When a (100) slab of InBa$_3$O (Pm$\bar{3}$m, No. 221) (top layer BaIn, then Ba$_2$O) is calculated with r2SCAN+rVV10, the vacuum work function is 2.75 eV.

When the (110) surface of Rb2CuBr2Cl2 (Cmce) (ending in Cl over Br) is calculated with r2SCAN+rVV10, the γ$_{surf}$ is 0.28 J/m2.

When a fluorine monovacancy in potassium fluorogermanate (K$_2$GeF$_6$) (P$\bar{3}$m1, No. 164) (in the growth that favours it most) is calculated with r2SCAN with HSE06 band edges, the formation energy with the Fermi level at midgap is 0.19 eV.

When a substitutional europium impurity at the strontium site in Sr$_2$TeF$_2$ (I4/mmm, No. 139) (in the growth that favours it most) is calculated with r2SCAN with HSE06 band edges, the formation energy with the Fermi level at midgap is 0.11 eV.

When antisite antimony on the aluminum sublattice in Al$_2$SrSb$_2$O$_7$ (R32, No. 155) is calculated with r2SCAN with HSE06 band edges (remark: further charges may be stable), the number of unpaired electrons in the +2 charge state is 0.00, the number of unpaired electrons in the +1 charge state is 1 and the number of unpaired electrons in the 0 charge state is 0.00.

We ran r2SCAN meta-GGA on a defect pair of a substitutional niobium impurity at the zirconium site and a substitutional strontium impurity at the zirconium site in monoclinic zirconium oxide (P2$_1$/c, No. 14) and found that its minimum energy found with respect to the nearest pair for charge -1 and defect–defect distance 4.56 Å is 0.30 eV.

When an antimony monovacancy in Ca$_2$Sb (I4/mmm, No. 139) (in the growth that favours it most) is calculated with r2SCAN+rVV10 with HSE06 band edges (remark: further charges may be stable), the formation energy in the +1 charge state with the Fermi level at the valence band maximum is 0.57 eV.

We ran r2SCAN with HSE06 band edges on an oxygen monovacancy in NbLa$_3$O$_4$Se$_2$F$_2$ (Pnma, No. 62) (site 4c at 0.28 0.25 0.4) (remark: further charges may be stable; By its imaginary polar vibration the perfect crystal would distort at 0 K, and these numbers are for the undistorted form) and found that its charge-state transition level (+/2+) referenced to the VBM is 1.47 eV, its charge-state transition level (+/2+) under the CBM is 1.19 eV, its charge-state transition level (0/+) referenced to the VBM is 1.89 eV and its charge-state transition level (0/+) under the CBM is 0.77 eV.

We ran r2SCAN+rVV10 on the (111) surface of Ba2LaInSe4 (P2/m) (ending in Se over Ba2LaInSe2, from the bulk band edges) and found that its conduction band minimum below the vacuum level is 3.09 eV.

We ran r2SCAN+rVV10 with HSE06 band edges on a substitutional sulfur impurity at the bromine site in Hg$_2$As$_3$Br (C2/c, No. 15) (in the growth that favours it most) and found that its formation energy with the Fermi level at midgap is 0.88 eV.

When a substitutional chromium impurity at the cadmium site in ordered CdSe$_{0.5}$S$_{0.5}$ (P3m1, No. 156) (site 1b at 1/3 2/3 0.48) is calculated with r2SCAN+rVV10 with HSE06 band edges, the number of unpaired electrons in the +2 charge state is 2, the number of unpaired electrons in the +1 charge state is 3 and the number of unpaired electrons in the 0 charge state is 4.

We ran r2SCAN meta-GGA on a (011) slab of WTi (Pmmn, No. 59) (top layer WTi, then WTi) and found that its direction-averaged surface stress (tensile positive) is 2.6 N/m.

We ran r2SCAN+rVV10 with HSE06 band edges on antisite silicon on the selenium sublattice in silicon diselenide (SiSe$_2$) (P2$_1$/c, No. 14) (site 4e at 0.49 0.19 0.73, in the growth that favours it most) and found that its formation energy in the +2 charge state with the Fermi level at the valence band maximum is 1.20 eV, its formation energy in the +1 charge state with the Fermi level at the valence band maximum is 1.26 eV, its formation energy in the 0 charge state with the Fermi level at the valence band maximum is 2.22 eV, its formation energy in the -1 charge state with the Fermi level at the valence band maximum is 4.29 eV and its formation energy in the -2 charge state with the Fermi level at the valence band maximum is 6.96 eV.

When an aluminum monovacancy in Al$_2$Ru$_3$Si$_3$ (P$\bar{1}$, No. 2) (site 2i at 0.42 0.67 0.06, in the growth that favours it most) is calculated with r2SCAN with HSE06 band edges, the formation energy with the Fermi level at midgap is 1.07 eV.

We ran r2SCAN meta-GGA on the (001) surface of RbNaO (P4/nmm) (ending in Rb over O) (remark: The ionisation energy lies outside the usual range, so it may be wrong) and found that its direction-averaged surface stress (tensile positive) is 1.1 N/m.

When the (001) surface of Nb2SiSe4 (P21/c) (ending in 2 Se over Nb2Si) is calculated with r2SCAN+rVV10, the shift of the outer Se atoms toward the vacuum, relative to the slab midplane is 0.00 Å.